Relaxed structures from a DFT study of a neutral Te atom on Si's site in clean Si(001)-2×1, calculated in a cell of four dimers

They can include metastable forms and reference structures, such as a clean host or a free molecule. Learned potentials proposed many of the starting structures, and made any amorphous part.

A slab (H16Si111Te), relaxed in r2SCAN+rVV10 with the first 32 atoms held:
128
Lattice="10.8716 0 0 0 10.8716 0 0 0 32.5" pbc="T T F"
H 3.276 0.558 6
H 8.711 0.558 6
H 4.878 2.16 6
H 10.314 2.16 6
H 0.558 3.276 6
H 5.994 3.276 6
H 2.16 4.878 6
H 7.596 4.878 6
H 3.276 5.994 6
H 8.711 5.994 6
H 4.878 7.596 6
H 10.314 7.596 6
H 0.558 8.711 6
H 5.994 8.711 6
H 2.16 10.314 6
H 7.596 10.314 6
Si 4.077 1.359 6.968
Si 9.513 1.359 6.968
Si 1.359 4.077 6.968
Si 6.795 4.077 6.968
Si 4.077 6.795 6.968
Si 9.513 6.795 6.968
Si 1.359 9.513 6.968
Si 6.795 9.513 6.968
Si 0 0 8.327
Si 5.436 0 8.327
Si 2.718 2.718 8.327
Si 8.154 2.718 8.327
Si 0 5.436 8.327
Si 5.436 5.436 8.327
Si 2.718 8.154 8.327
Si 8.154 8.154 8.327
Si 6.804 1.347 9.682
Si 1.36 1.36 9.686
Si 4.078 4.078 9.686
Si 9.524 4.069 9.675
Si 1.347 6.804 9.682
Si 6.794 6.794 9.681
Si 4.069 9.524 9.675
Si 9.512 9.512 9.694
Si 2.715 0 11.045
Si 0 2.715 11.045
Si 5.418 2.681 11.026
Si 2.681 5.418 11.026
Si 8.189 5.455 11.016
Si 5.454 8.189 11.016
Si 8.159 0.001 11.06
Si 0.001 8.159 11.06
Si 6.978 3.9 12.26
Si 3.9 6.978 12.26
Si 4.071 1.344 12.415
Si 9.532 1.355 12.412
Si 1.344 4.071 12.415
Si 9.516 6.793 12.417
Si 1.355 9.532 12.412
Si 6.793 9.516 12.417
Si 0.018 0.018 13.779
Si 2.682 2.682 13.755
Si 8.205 2.687 13.809
Si 10.864 5.428 13.779
Te 5.459 5.459 13.768
Si 2.687 8.205 13.809
Si 8.187 8.187 13.762
Si 5.428 10.864 13.779
Si 6.798 1.347 15.12
Si 1.347 6.798 15.12
Si 9.533 9.533 15.126
Si 1.358 1.358 15.177
Si 9.526 4.078 15.174
Si 4.078 9.526 15.174
Si 3.93 3.93 15.27
Si 6.976 6.976 15.346
Si 2.723 0.01 16.549
Si 8.162 0.005 16.476
Si 0.01 2.723 16.549
Si 5.468 2.691 16.506
Si 2.691 5.468 16.506
Si 0.005 8.163 16.476
Si 8.2 5.42 16.588
Si 5.42 8.2 16.588
Si 9.492 1.341 17.871
Si 4.106 1.381 17.891
Si 1.381 4.106 17.891
Si 6.774 4.059 17.888
Si 4.058 6.775 17.888
Si 9.564 6.835 17.894
Si 1.341 9.492 17.871
Si 6.835 9.564 17.894
Si 8.142 2.7 19.238
Si 2.75 2.75 19.239
Si 5.392 5.392 19.245
Si 2.7 8.143 19.238
Si 8.185 8.185 19.24
Si 10.828 10.828 19.23
Si 5.497 0.064 19.258
Si 0.064 5.497 19.258
Si 1.349 1.35 20.482
Si 9.534 4.101 20.492
Si 6.787 6.788 20.488
Si 4.1 9.534 20.492
Si 6.825 1.394 20.713
Si 4.065 4.065 20.709
Si 1.393 6.825 20.713
Si 9.504 9.504 20.703
Si 2.724 0.01 21.811
Si 0.009 2.725 21.811
Si 8.159 5.444 21.816
Si 5.443 8.159 21.817
Si 8.166 0.01 22.103
Si 5.446 2.731 22.108
Si 2.731 5.446 22.108
Si 0.009 8.166 22.103
Si 4.08 1.219 23.336
Si 9.673 1.373 23.34
Si 1.219 4.08 23.336
Si 6.807 4.238 23.347
Si 9.517 6.656 23.337
Si 4.238 6.807 23.347
Si 6.656 9.517 23.337
Si 1.373 9.673 23.34
Si 2.029 2.029 24.044
Si 8.86 3.425 24.044
Si 7.465 7.465 24.046
Si 3.425 8.861 24.044
Si 0.464 0.464 24.786
Si 10.427 4.991 24.778
Si 5.901 5.901 24.793
Si 4.991 10.427 24.778

A slab (H16Si111Te, net moment 1 μB), relaxed in r2SCAN+rVV10 with the first 32 atoms held:
128
Lattice="10.8716 0 0 0 10.8716 0 0 0 32.5" pbc="T T F"
H 3.276 0.558 6
H 8.711 0.558 6
H 4.878 2.16 6
H 10.314 2.16 6
H 0.558 3.276 6
H 5.994 3.276 6
H 2.16 4.878 6
H 7.596 4.878 6
H 3.276 5.994 6
H 8.711 5.994 6
H 4.878 7.596 6
H 10.314 7.596 6
H 0.558 8.711 6
H 5.994 8.711 6
H 2.16 10.314 6
H 7.596 10.314 6
Si 4.077 1.359 6.968
Si 9.513 1.359 6.968
Si 1.359 4.077 6.968
Si 6.795 4.077 6.968
Si 4.077 6.795 6.968
Si 9.513 6.795 6.968
Si 1.359 9.513 6.968
Si 6.795 9.513 6.968
Si 0 0 8.327
Si 5.436 0 8.327
Si 2.718 2.718 8.327
Si 8.154 2.718 8.327
Si 0 5.436 8.327
Si 5.436 5.436 8.327
Si 2.718 8.154 8.327
Si 8.154 8.154 8.327
Si 6.803 1.346 9.682
Si 1.36 1.36 9.686
Si 4.078 4.078 9.686
Si 9.524 4.07 9.675
Si 1.346 6.803 9.682
Si 6.794 6.794 9.681
Si 4.07 9.524 9.675
Si 9.512 9.512 9.694
Si 2.715 0 11.046
Si 0 2.715 11.046
Si 5.417 2.681 11.027
Si 2.681 5.418 11.027
Si 8.189 5.455 11.017
Si 5.455 8.189 11.017
Si 8.159 0.001 11.061
Si 0.001 8.159 11.061
Si 6.977 3.9 12.259
Si 3.9 6.977 12.26
Si 4.071 1.344 12.417
Si 9.532 1.355 12.415
Si 1.344 4.071 12.417
Si 9.516 6.793 12.42
Si 1.355 9.532 12.415
Si 6.793 9.516 12.419
Si 0.018 0.018 13.782
Si 2.683 2.683 13.757
Si 8.205 2.688 13.811
Si 10.864 5.429 13.782
Te 5.461 5.461 13.771
Si 2.688 8.205 13.811
Si 8.188 8.188 13.765
Si 5.429 10.864 13.781
Si 6.798 1.348 15.123
Si 1.348 6.798 15.123
Si 9.534 9.534 15.129
Si 1.359 1.359 15.18
Si 9.527 4.079 15.177
Si 4.079 9.527 15.177
Si 3.931 3.931 15.273
Si 6.98 6.98 15.355
Si 8.163 0.006 16.48
Si 5.468 2.692 16.51
Si 2.692 5.468 16.51
Si 0.006 8.163 16.481
Si 2.724 0.01 16.553
Si 0.01 2.724 16.553
Si 8.202 5.422 16.593
Si 5.421 8.202 16.593
Si 9.493 1.342 17.875
Si 4.107 1.381 17.896
Si 1.381 4.107 17.896
Si 6.775 4.06 17.892
Si 4.059 6.776 17.892
Si 9.566 6.836 17.9
Si 1.342 9.494 17.875
Si 6.836 9.566 17.9
Si 8.143 2.701 19.242
Si 2.751 2.751 19.243
Si 5.393 5.394 19.249
Si 2.701 8.144 19.242
Si 8.186 8.186 19.245
Si 10.829 10.829 19.235
Si 5.497 0.065 19.264
Si 0.065 5.497 19.264
Si 1.35 1.351 20.487
Si 9.535 4.101 20.497
Si 6.789 6.789 20.494
Si 4.101 9.535 20.497
Si 6.827 1.395 20.718
Si 4.066 4.066 20.713
Si 1.395 6.827 20.719
Si 9.505 9.505 20.707
Si 2.725 0.011 21.816
Si 0.01 2.724 21.816
Si 8.16 5.444 21.822
Si 5.444 8.161 21.821
Si 8.167 0.011 22.108
Si 5.447 2.732 22.112
Si 2.732 5.447 22.113
Si 0.011 8.167 22.108
Si 4.081 1.221 23.341
Si 9.674 1.373 23.345
Si 1.22 4.081 23.34
Si 9.518 6.657 23.341
Si 6.658 9.518 23.341
Si 1.374 9.675 23.345
Si 6.808 4.238 23.351
Si 4.239 6.808 23.351
Si 2.03 2.031 24.048
Si 8.861 3.424 24.048
Si 7.466 7.466 24.048
Si 3.427 8.863 24.046
Si 0.466 0.466 24.791
Si 10.427 4.991 24.781
Si 5.902 5.902 24.797
Si 4.993 10.429 24.782

A slab (H16Si111Te), relaxed in r2SCAN+rVV10 with the first 32 atoms held:
128
Lattice="10.8716 0 0 0 10.8716 0 0 0 32.5" pbc="T T F"
H 3.276 0.558 6
H 8.711 0.558 6
H 4.878 2.16 6
H 10.314 2.16 6
H 0.558 3.276 6
H 5.994 3.276 6
H 2.16 4.878 6
H 7.596 4.878 6
H 3.276 5.994 6
H 8.711 5.994 6
H 4.878 7.596 6
H 10.314 7.596 6
H 0.558 8.711 6
H 5.994 8.711 6
H 2.16 10.314 6
H 7.596 10.314 6
Si 4.077 1.359 6.968
Si 9.513 1.359 6.968
Si 1.359 4.077 6.968
Si 6.795 4.077 6.968
Si 4.077 6.795 6.968
Si 9.513 6.795 6.968
Si 1.359 9.513 6.968
Si 6.795 9.513 6.968
Si 0 0 8.327
Si 5.436 0 8.327
Si 2.718 2.718 8.327
Si 8.154 2.718 8.327
Si 0 5.436 8.327
Si 5.436 5.436 8.327
Si 2.718 8.154 8.327
Si 8.154 8.154 8.327
Si 6.804 1.346 9.681
Si 1.36 1.36 9.687
Si 4.079 4.079 9.691
Si 9.525 4.068 9.674
Si 1.346 6.804 9.681
Si 6.793 6.793 9.684
Si 4.068 9.525 9.674
Si 9.512 9.511 9.694
Si 2.714 0.001 11.045
Si 0.001 2.714 11.045
Si 5.422 2.68 11.026
Si 2.679 5.422 11.026
Si 8.191 5.45 11.014
Si 5.45 8.191 11.014
Si 10.87 8.158 11.06
Si 8.158 10.87 11.06
Si 6.993 3.886 12.264
Si 3.886 6.994 12.264
Si 4.071 1.345 12.418
Si 9.532 1.352 12.414
Si 1.345 4.071 12.418
Si 9.515 6.79 12.42
Si 1.352 9.532 12.414
Si 6.79 9.515 12.42
Si 0.009 0.009 13.776
Si 2.68 2.68 13.758
Si 8.212 2.683 13.813
Te 5.45 5.45 13.75
Si 10.866 5.431 13.781
Si 2.683 8.213 13.813
Si 8.175 8.175 13.762
Si 5.431 10.866 13.781
Si 6.801 1.349 15.123
Si 1.349 6.801 15.123
Si 9.523 9.523 15.128
Si 1.349 1.349 15.179
Si 9.531 4.08 15.176
Si 4.08 9.531 15.177
Si 3.934 3.934 15.277
Si 6.947 6.947 15.337
Si 8.16 0 16.479
Si 5.468 2.688 16.509
Si 2.688 5.468 16.509
Si 0 8.16 16.479
Si 2.718 0.007 16.551
Si 0.007 2.718 16.551
Si 8.192 5.412 16.586
Si 5.412 8.192 16.586
Si 9.489 1.336 17.874
Si 4.101 1.377 17.893
Si 1.377 4.101 17.893
Si 6.771 4.054 17.895
Si 4.054 6.771 17.895
Si 9.557 6.831 17.894
Si 1.336 9.489 17.874
Si 6.831 9.557 17.894
Si 8.111 2.667 19.243
Si 2.773 2.773 19.243
Si 5.416 5.416 19.248
Si 2.667 8.111 19.243
Si 8.207 8.207 19.243
Si 10.851 10.851 19.233
Si 5.463 0.028 19.256
Si 0.028 5.463 19.256
Si 1.376 1.376 20.486
Si 9.498 4.064 20.496
Si 6.815 6.815 20.494
Si 4.064 9.498 20.496
Si 6.782 1.348 20.714
Si 4.098 4.098 20.711
Si 1.348 6.782 20.714
Si 9.537 9.537 20.705
Si 2.719 0.005 21.815
Si 0.005 2.719 21.815
Si 8.155 5.439 21.82
Si 5.439 8.155 21.82
Si 8.16 0.003 22.105
Si 5.44 2.724 22.109
Si 2.724 5.44 22.109
Si 0.003 8.16 22.105
Si 3.931 1.358 23.34
Si 9.524 1.51 23.341
Si 1.358 3.931 23.34
Si 6.946 4.087 23.346
Si 9.368 6.795 23.341
Si 4.087 6.946 23.346
Si 6.795 9.368 23.341
Si 1.51 9.524 23.341
Si 0.705 0.705 24.045
Si 10.178 4.743 24.042
Si 4.742 10.178 24.042
Si 6.138 6.138 24.05
Si 2.27 2.27 24.785
Si 8.614 3.177 24.782
Si 7.705 7.705 24.786
Si 3.176 8.614 24.782

A slab (H16Si111Te, net moment 1 μB), relaxed in r2SCAN+rVV10 with the first 32 atoms held:
128
Lattice="10.8716 0 0 0 10.8716 0 0 0 32.5" pbc="T T F"
H 3.276 0.558 6
H 8.711 0.558 6
H 4.878 2.16 6
H 10.314 2.16 6
H 0.558 3.276 6
H 5.994 3.276 6
H 2.16 4.878 6
H 7.596 4.878 6
H 3.276 5.994 6
H 8.711 5.994 6
H 4.878 7.596 6
H 10.314 7.596 6
H 0.558 8.711 6
H 5.994 8.711 6
H 2.16 10.314 6
H 7.596 10.314 6
Si 4.077 1.359 6.968
Si 9.513 1.359 6.968
Si 1.359 4.077 6.968
Si 6.795 4.077 6.968
Si 4.077 6.795 6.968
Si 9.513 6.795 6.968
Si 1.359 9.513 6.968
Si 6.795 9.513 6.968
Si 0 0 8.327
Si 5.436 0 8.327
Si 2.718 2.718 8.327
Si 8.154 2.718 8.327
Si 0 5.436 8.327
Si 5.436 5.436 8.327
Si 2.718 8.154 8.327
Si 8.154 8.154 8.327
Si 6.803 1.346 9.682
Si 1.36 1.36 9.687
Si 4.078 4.078 9.687
Si 9.524 4.069 9.675
Si 1.347 6.803 9.682
Si 6.794 6.794 9.68
Si 4.069 9.524 9.675
Si 9.512 9.512 9.694
Si 2.714 -0.001 11.047
Si -0.001 2.714 11.047
Si 5.417 2.682 11.028
Si 2.682 5.417 11.029
Si 8.189 5.455 11.017
Si 5.455 8.189 11.017
Si 8.159 0.001 11.061
Si 0.001 8.159 11.061
Si 6.977 3.902 12.26
Si 3.903 6.977 12.261
Si 4.07 1.343 12.418
Si 9.531 1.354 12.415
Si 1.344 4.07 12.418
Si 9.516 6.792 12.419
Si 1.354 9.531 12.415
Si 6.792 9.516 12.419
Si 0.01 0.01 13.784
Si 2.675 2.675 13.759
Si 8.207 2.691 13.812
Te 5.448 5.448 13.774
Si 10.867 5.431 13.783
Si 2.691 8.207 13.812
Si 8.18 8.18 13.764
Si 5.431 10.867 13.783
Si 6.801 1.352 15.124
Si 1.352 6.801 15.125
Si 9.524 9.525 15.131
Si 1.349 1.349 15.182
Si 9.53 4.082 15.178
Si 4.082 9.53 15.178
Si 3.917 3.917 15.281
Si 6.966 6.966 15.345
Si 8.159 0.002 16.482
Si 5.463 2.686 16.514
Si 2.686 5.464 16.514
Si 0.002 8.159 16.482
Si 2.72 0.006 16.555
Si 0.006 2.72 16.555
Si 8.197 5.417 16.592
Si 5.418 8.197 16.592
Si 9.489 1.337 17.877
Si 4.102 1.375 17.9
Si 1.375 4.102 17.9
Si 6.771 4.056 17.894
Si 4.056 6.771 17.894
Si 9.561 6.832 17.901
Si 1.337 9.489 17.877
Si 6.832 9.561 17.901
Si 8.111 2.669 19.245
Si 2.773 2.773 19.248
Si 2.669 8.111 19.246
Si 8.209 8.209 19.249
Si 10.852 10.852 19.236
Si 5.463 0.029 19.266
Si 5.417 5.417 19.251
Si 0.029 5.463 19.266
Si 1.376 1.377 20.491
Si 9.496 4.064 20.502
Si 6.815 6.816 20.498
Si 4.064 9.497 20.502
Si 6.783 1.351 20.72
Si 4.099 4.1 20.715
Si 1.351 6.783 20.72
Si 9.538 9.539 20.71
Si 2.72 0.006 21.82
Si 0.003 2.719 21.82
Si 8.154 5.44 21.826
Si 5.439 8.155 21.826
Si 8.161 0.005 22.11
Si 5.441 2.726 22.114
Si 2.726 5.441 22.114
Si 0.005 8.161 22.11
Si 3.933 1.359 23.343
Si 9.524 1.511 23.347
Si 1.358 3.931 23.342
Si 9.37 6.796 23.345
Si 6.797 9.37 23.346
Si 1.512 9.525 23.347
Si 6.945 4.089 23.353
Si 4.089 6.946 23.352
Si 10.179 4.743 24.045
Si 4.746 10.18 24.048
Si 0.704 0.704 24.052
Si 6.14 6.14 24.058
Si 2.27 2.27 24.787
Si 8.615 3.178 24.787
Si 7.709 7.708 24.791
Si 3.179 8.617 24.786
